Computed values

| compound | method | remark | result |
|---|---|---|---|
| Tl(0001)/SiO2(110) (rutile type) stack | r2SCAN+rVV10 | this method failed a lab check: a work of adhesion's change between two substrates | separation work 0.540 J/m^2; work of adhesion (capped at twice the metal surface energy) 0.538 J/m^2; contact angle 81.6 degrees |
| trigonal HfSe2(0001)/monoclinic BiVO4(110) interface | r2SCAN+rVV10 | - | ideal work of separation (W_sep) 0.274 J/m^2; minimum atom–atom distance between film and substrate 2.97 angstrom; dipole potential step across the interface -0.110 eV |
| cubic Mg3NF3(100)/tetragonal LaOF(001) interface | r2SCAN+rVV10 | - | ideal work of separation (W_sep) 1.48 J/m^2; minimum atom–atom distance between film and substrate 1.89 angstrom; dipole potential step across the interface -1.83 eV |
| I41/a CaMoO4(101) on P63mc GaN(10-10) | r2SCAN+rVV10 | - | ideal work of separation (W_sep) 0.948 J/m^2; minimum atom–atom distance between film and substrate 1.94 angstrom; dipole potential step across the interface -1.52 eV |